DFT results

Calculations on the electron-induced heterolysis Nb(OH)2 → Nb(OH)⁺ + OH⁻ in the gas phase with B2GP-PLYP-D3(BJ)//ωB97X-D3(BJ) (remark: not checked against measurements) yield a thermodynamic energy threshold E_thr at 0 K of 10.36 eV.

With optB88-vdW//rev-vdW-DF2, we obtain for CH3C(CH)NC* dissociation into CH3CCH* and CN* on the Co/Si-terminated CoSi(100) surface (remark: the same calculation in rev-vdW-DF2 missed its lab check) an energy barrier for the surface reaction from the adsorbed initial state of 1.09 eV.

Calculations on a two-atom system of uncharged He and Ge in free space (lowest electronic state found, positive when Ge carries the partial positive charge) with scalar-relativistic r2SCAN yield a dipole moment at a separation of 1.3 Å of -1.63 D, a dipole moment at a separation of 1.4 Å of -1.45 D, a dipole moment at a separation of 1.5 Å of -1.28 D, a dipole moment at a separation of 1.6 Å of -1.11 D, a dipole moment at a separation of 1.8 Å of -0.81 D and a dipole moment at a separation of 2 Å of -0.56 D.

With RPBE ΔSCF on r2SCAN+rVV10 geometries, we obtain for an F atom (in FS; bonded to S) of reacted SF4 (split into FS (on Co and Si) and 3 × F (on Si)) on bare CoSi2(111) slab whose topmost trilayer is Si–Co–Si (coverage 0.91 × 10¹⁴ cm⁻²) (remark: not checked against measurements; other products may be lower) a F 1s binding energy plus the adsorbate-free surface's work function, minus the mean 1s binding energy of the inequivalent F atoms bonded to S in gaseous SF4 of -4.34 eV.

Calculations on O in place of one Si atom 0.6 Å below the Si-terminated hexagonal MoSi2(10-11) surface (O relaxes off the site) with rev-vdW-DF2 (remark: this method missed its lab check on pure metals; metastable, as the impurity lies lower away from the site) yield an incorporation energy of O in place of Si (vs. gaseous H2O less H2 for O, crystalline Si for the removed atom) of 0.61 eV and an energy change on moving the impurity to this site from an equivalent site 4.5 Å below the surface of -2.31 eV.

With HSE06 ΔSCF, we obtain for a Hf atom (bonded to 7 O at 1.91 to 2.48 Å; 2.2 Å from the defect's centre; 1.1 Å into the orthorhombic Hf0.5Zr0.5O2 from the interface) at an O vacancy (charge +2; 1.8 Å into the orthorhombic Hf0.5Zr0.5O2 from the interface) in a stack of o-Hf0.5Zr0.5O2(100)/a-SiO2 heterostructure (remark: atoms' shifts narrowly missed their lab check; one small model of the interface; the alloy is an ordered stand-in; the frozen core made Hf's shifts 21% too large in test molecules) a core-level Hf 4f binding-energy shift (relative to the mean line inside the orthorhombic Hf0.5Zr0.5O2 without the defect) of 0.72 eV.

Calculations on the reaction H2 → H* + H* on bare Ru(0001) (1.01 nm² cell) with RPBE//r2SCAN+rVV10 (remark: not checked against measurements) yield an energy of the adsorbed products relative to the separated reactants of -0.87 eV.

Calculations on the etch step (*Ge)GeCl3 + H(g) → *Ge• + GeHCl3(g) (H• breaking the last Ge-Ge back bond; once the site has reacted with 2 Cl2) on germanium (100)-(2×1) with a single chlorine on each dimer atom (1.28 nm² slab cell) with HSE06-D3(BJ)//r2SCAN+rVV10 with a ωB97M-V cluster correction (remark: not checked against measurements; includes the strain of a crowded layer) yield an E_ads before reaction (negative = bound) of 0.03 eV.

With DFT (r2SCAN), we obtain for a Fe substitutional on Y (FeY) in YAl3N4 (space group Cm) (ordered phase of the alloy) a shortest Fe–N bond length, q = +2 of 1.80 angstrom, an iron displacement from the lattice site in the +2 charge state of 0.03 angstrom, a shortest Fe–N bond length, q = +1 of 1.83 angstrom, an iron displacement from the lattice site in the +1 charge state of 0.03 angstrom, a shortest Fe–N bond length, q = -1 of 1.99 angstrom and an iron displacement from the lattice site in the -1 charge state of 0.06 angstrom.

Calculations on the etch step (*O)3Hf(OH) + HF(g) → (*O)3HfF + H2O(g) (HF replacing OH; Hf in place of the reacting Si atom) on SiO2(101) surface in the α-cristobalite phase with a silanol number of 4.9 OH/nm² (single silanols) (A_cell = 1.63 nm²) with rev-vdW-DF2//r2SCAN+rVV10 (remark: r2SCAN+rVV10 missed its lab check on barriers; a barrierless path may exist; a higher saddle may lie on the way; the saddle covers only a later part of the step) yield an activation energy relative to the start of the reaction path of 0.41 eV, a transition-state energy relative to the separated reactants of -1.07 eV and an overall barrier height (greatest energy of any state above any preceding one, desorption steps included) of 1.01 eV.

With RPBE//rev-vdW-DF2, we obtain for the reaction CH3C(CH3)OH* → CH3C(CH2)OH* + H* on Cu(111) (remark: not checked against measurements) a ΔE of reaction with adsorbates at infinite separation of -0.34 eV.

Calculations on tricarbonyl(cycloheptatriene)molybdenum adsorbed on a full inhibitor layer of acetic acid (bound by AcOH + NH2* → C2H3O2* + NH3; 4.3 per nm²), less one molecule per cell, on amorphous Si3N4 with 4.3 NH2 and 4.3 NH per 100 Å² of surface (in-plane cell area 1.16 nm²) with rev-vdW-DF2//r2SCAN+rVV10 (remark: not checked against measurements; one patch of a glass that a learned potential made; the slab has a lower form) yield a ΔE_ads for the molecularly adsorbed state (negative = stable) of -0.74 eV.

With LAK on r2SCAN geometries, we obtain for an O atom (neighbours Ga at 1.92 Å (which has 5 O), In at 2.15 Å (4 O), In at 2.21 Å (5 O), In at 2.38 Å (6 O); 3.55 Å from the defect) at an O vacancy holding one H (charge 0; as H on metal; the missing O was bonded to 1 In and 2 Zn; nearest metals Zn at 1.8 Å, Zn at 1.8 Å, In at 2.6 Å, Ga at 3.3 Å and Ga at 3.7 Å) in amorphous In-Ga-Zn-O (In:Ga:Zn = 1:2:1) (remark: a learned potential made the glass; this form is never the stable one in HSE06) a s contribution to the local spin moment in the PAW sphere of 0.007 electrons and an atomic p spin population (PAW sphere) of 0.086 electrons.

With rev-vdW-DF2//r2SCAN+rVV10, we obtain for the reaction InMe3 → InMe2* + Me* (InMe3 = trimethylindium) at a full inhibitor layer of aniline (bound by aniline → C6H6N* + ½ H2; 2.6 per nm²) on Mo (110), bare (in-plane cell area 1.54 nm²) (remark: not checked against measurements; an unconfirmed saddle) a transition-state energy relative to the separated reactants of 1.25 eV.

With r2SCAN on r2SCAN+rVV10 geometries, we obtain for a Cl atom (bonded to Hf, and to 2 Hf of the surface) of intact adsorbed HfCl4 on pristine (-111) facet of m-HfO2 (coverage 0.76 × 10¹⁴ cm⁻²) (remark: partly dissociated, with a bond stretched by over 18%) a ground-state partial charge on Cl from Bader analysis of -0.72 e, a Q_Bader of Cl (final state, incl. core-hole charge) of 0.00 e and an adsorbate's uptake of Bader electrons in response to core ionisation (overstates the charge transfer) of 0.20.

Calculations on P21/c monoclinic Hf0.5Zr0.5O2 with 12.5% Y and 6.25% Ce cation-site substitution and 3.12% compensating O-site vacancies (fully relaxed, single Hf13Zr13Y4Ce2O62 SQS) with DFT (PBEsol) (remark: not checked against measurements; the monoclinic phase is strongly distorted) yield an average ion-clamped dielectric constant ε_∞ of 5.08.

With r2SCAN + T-matrix and Boltzmann transport, we obtain for a B substitutional on Zn in Ga1 In1 O4 Zn1 (space group R3m) (ordered approximant, net defect charge +1 e, 1×10²⁶ defects/m³, e-ph scattering omitted) (remark: this method missed its lab check on dopants that give free carriers; the defect's scattering is probably a little low; the real, disordered material conducts heat much less well) a phonon thermal conductivity normal to the c-axis at 300 K of 21.4 W/(m K) and a lattice thermal conductivity along the c axis at 300 K of 16.6 W/(m K).

With DFT (r2SCAN), we obtain for interstitial Ru (Ru_i) in GaN (net magnetization 0 μB (q = +2), 1 μB (q = +1)) (remark: one charge is never the lowest (negative U); from an extrapolated curve; such barriers missed their lab check, and real ones can be far lower) a classical electron capture barrier at charge +2 from the configuration coordinate diagram of 0.07 eV, an activation barrier for capture of an electron at charge +2, Marcus model of 0.08 eV and a Marcus activation energy for hole capture by the defect in charge state +1 of 0.42 eV.

Calculations on a Ga atom (bonded to 4 O; 3.84 Å from the defect) at interstitial H (charge -1; as H on metal; nearest metals In at 1.9 Å, In at 2.3 Å, In at 2.7 Å, In at 3.2 Å and Ga at 3.4 Å) in amorphous ternary oxide containing indium and gallium in a mole ratio of 1 to 1 with LAK on r2SCAN geometries (remark: such values missed their lab check; a learned potential made the glass; usually not the lowest form at this charge) yield a C_Q(⁷¹Ga) of 15.5 MHz.

With PBE0-D3(BJ)//ωB97X-D3(BJ), we obtain for the reaction SO(OH)(g) → SO(g) + OH(g) (remark: not checked against measurements) a bond strength (BDE, 0 K) of 2.86 eV.

With B2GP-PLYP-D3(BJ)//ωB97X-D3(BJ), we obtain for gaseous SiH(NH2)2 (name: diamidohydridosilicon) (remark: not checked against measurements) a vertical IP of 7.22 eV, an adiabatic ionization energy of 5.80 eV, a VEA of -0.02 eV, an adiabatic electron affinity (EA_a) of 0.69 eV and an E(neutral) − E(anion) at the anion's equilibrium geometry of 1.60 eV.

With scalar-relativistic Hartree-Fock, we obtain for a two-atom system of uncharged Na and Ti in free space (lowest-energy state found, zero impact parameter, as a function of c.m. collision energy) (remark: not checked against measurements) an apsis of the collision at 1 eV of 2.540 angstrom, an apsis of the collision at 3 eV of 1.957 angstrom, an apsis of the collision at 10 eV of 1.484 angstrom, an apsis of the collision at 30 eV of 1.191 angstrom, an apsis of the collision at 100 eV of 0.870 angstrom and an apsis of the collision at 300 eV of 0.610 angstrom.

Calculations on the second intermediate in the aqueous cleavage of the Si-N bond of Si(NH2)3-NH2 (a cluster model of silicon nitride) by F⁻ with NH4⁺ (3 further explicit waters, etchant at 1 mol/L, its parts already together, associative path; at this point: adduct) with ωB97M-V/SMD//B3LYP-D4 yield a Wiberg bond index of the Si–N bond to the leaving group of 0.42, an IAO charge on the central Si atom of 1.77 e, a net atomic charge of the leaving N from IAO population analysis of -0.79 e and a WBI(Si–F, new bond) of 0.48.

With DFT (r2SCAN), we obtain for a Ga atom (neighbours O at 1.80, 1.82, 1.84 and 1.88 Å; nearest metal Ga at 3.01 Å; 4.89 Å from the defect) at an O vacancy (charge +1; the missing O was bonded to 3 Ga; nearest metals Ga at 1.8 Å, Ga at 2.1 Å, Ga at 2.6 Å, Ga at 3.1 Å and Ga at 3.1 Å) in amorphous ternary oxide containing gallium and zinc in a mole ratio of 5 to 1 (remark: not checked against measurements; a learned potential made the glass; this method's Ga and In couplings were 30 to 70% too small in two measured radicals; the isotropic part lacks core polarization; this form is never the stable one in HSE06) an isotropic component of the ⁶⁹Ga hyperfine coupling tensor of 25.8 MHz, a ⁶⁹Ga hyperfine tensor principal component with the smallest absolute value of 24.5 MHz, an intermediate-magnitude principal value of the ⁶⁹Ga hyperfine tensor of 25.0 MHz and a largest-magnitude principal value of the ⁶⁹Ga hyperfine tensor of 27.9 MHz.

With scalar-relativistic r2SCAN, we obtain for an isolated pair of neutral Mg and Ru atoms (lowest electronic state found, spin-unrestricted) a net number of unpaired electrons at 1.3 Å of 0.00, a net number of unpaired electrons at 1.4 Å of 2, a net number of unpaired electrons at 1.5 Å of 2, a net number of unpaired electrons at 1.6 Å of 2, a net number of unpaired electrons at 1.8 Å of 2 and a net number of unpaired electrons at 2 Å of 2.

With r2SCAN+rVV10, we obtain for Cr-doped tetragonal (P42/nmc) HfO2 with Cr on 18.8% of cation sites and compensating vacancies on 4.69% of O sites (fully relaxed, single Hf26Cr6O61 SQS) (remark: the tetragonal cell is distorted, and is tetragonal only on average) a Bader charge of Cr (average) of 1.87 e, a Bader charge of Hf (average) of 2.72 e and a Bader charge of O (average) of -1.34 e.

With r2SCAN on HSE06 geometries, we obtain for an O substitutional on P (OP) in GaP (charge 0, spin 1/2, about C3v symmetry, nucleus: Ga with 3 P at 2.36 Å, with the most spin) (remark: the isotropic part lacks core polarization; in a test radical the isotropic part was over 25% off the all-electron value) a ⁶⁹Ga isotropic hyperfine coupling of 1628 MHz and a ⁶⁹Ga anisotropic hyperfine parameter b (A∥ = a + 2b) of 81.2 MHz.

With r2SCAN on HSE06 geometries, we obtain for a vacancy–Cl defect pair (VAl–ClO) in corundum (Al2O3) (charge -1, spin 1/2, about C1 symmetry, nucleus: Cl with 3 Al at 2.18 to 2.37 Å, part of the defect, 2.63 Å from the atom with the most spin) a ³⁵Cl quadrupole coupling constant of 15.3 MHz and a site spin magnetisation (Voronoi-cell integration) of 0.073 electrons.

Calculations on the reaction Ta(N(CH3)2)* + H* → Ta* + HN(CH3)2* on Si-terminated TaSi2(10-12) with r2SCAN+rVV10//rev-vdW-DF2 (remark: this method puts whole depositions too far uphill) yield a ΔE of reaction with adsorbates at infinite separation of 1.21 eV.

With DD-PBE0 on HSE06 geometries, we obtain for a Ni substitutional on Ga (NiGa) in β-Ga2O3 (charge -1, spin 1, on the Ga site with 6 O at a mean 2.00 Å, about Cs symmetry, nucleus: O with 2 Ga at 1.80 to 1.90 Å and 1 Ni at 2.03 Å, 2.03 Å from the atom with the most spin, mean of 2 alike) a ¹⁷O Fermi contact term of -22.8 MHz, an axial component of the ¹⁷O hyperfine tensor, (A∥ − A_iso)/2 of -4.46 MHz, a ¹⁷O NQCC of 4.62 MHz and a site spin magnetisation (Voronoi-cell integration) of 0.041 electrons.

Calculations on the etch step (*Si)GeH2(OH) → *Si(OH) + GeH2(g) (GeH2 leaving) on slab of Si(111) whose top-layer atoms are each capped with one H (A_cell = 1.15 nm²) with r2SCAN+rVV10 (remark: the saddle covers only part of the step) yield a change in the slab's outward dipole per simulation cell on going from the unreacted surface to the saddle point of 0.33 e Å, a net charge on the reacting Si atom at the transition state from Hirshfeld population analysis of 0.08 e, a net charge on the reacting Ge atom at the transition state from Hirshfeld population analysis of 0.24 e and a net charge on the reacting O atom at the transition state from Hirshfeld population analysis of -0.23 e.

With scalar-relativistic r2SCAN, we obtain for a two-atom system of uncharged Al and Br in free space (lowest state found, V(r)/(Z_1Z_2e²/4πε_0r)) (remark: not checked against measurements) a screening function at an interatomic distance of 0.5 Å of 0.0717, a screening function at an interatomic distance of 0.6 Å of 0.0496, a screening function at an interatomic distance of 0.7 Å of 0.0337, a screening function at an interatomic distance of 0.8 Å of 0.0236, a screening function at an interatomic distance of 0.9 Å of 0.0172 and a screening function at an interatomic distance of 1 Å of 0.0128.